DFT results

| Crystal | Space group | Case | Method | Remark | Result |
|---|---|---|---|---|---|
| TaW2MoN4 | P-3m1 | - | MACE-MPA-0 (machine-learned potential) | - | bulk modulus 423 GPa |
| MnFePtNi | Pmmm | +3% uniaxial strain along [001], other dimensions held | DFT (PBEsol) | - | calculated bandgap 0.00 eV |
| orthorhombic WZrTi2Si8 | Amm2, No. 38 | - | DFT-LDA | - | calculated bandgap 0.00 eV |
| Sr2NbZrO6 | P4/mmm | - | PW91 | - | density of states within about 0.2 eV of the Fermi energy 0.228 states/eV per atom |
| orthorhombic YScTa2Ga4As4 | C222, No. 21 | +2% strain applied along the [100] axis | DFT (PBE) | - | density of states within about 0.4 eV of the Fermi energy 0.435 states/eV per atom |
| rhombohedral IrCo3GeSi3 | R3, No. 146 | external pressure of 5 GPa | PET-OMat-S (machine-learned potential) | without LO-TO splitting | ω_max(Γ) 407 cm⁻¹ |
| NaAgCr2F8 | Immm | - | HSE06 hybrid DFT | - | maximum local spin moment 2.394 Bohr magnetons |
| CuSbF4 | R-3m | - | DFT-LDA | - | formation enthalpy -1.76 eV/atom |
| MgZnO2 | P3m1 | - | CHGNet 0.3.0 (machine-learned potential) | - | average volume per atom 12.3 Å³/atom |
| tetragonal Nb2AuCuSi4 | P-4m2, No. 115 | lattice fixed to that of Zr2AuCuSi4 | DFT (PBE) | - | density of states within about 0.2 eV of the Fermi energy 0.228 states/eV per atom |
| Nb2WMo | Pmm2 | at 8 GPa | DFT (PBE) | - | density of states within about 0.2 eV of the Fermi energy 0.586 states/eV per atom |
| monoclinic SnSi4 | Cm, No. 8 | -1% biaxial strain parallel to (010) | DFT (PBE) | doubtful: the gap is so narrow that the bands may be inverted | hole effective mass (harmonic mean over directions) 0.185 m_e |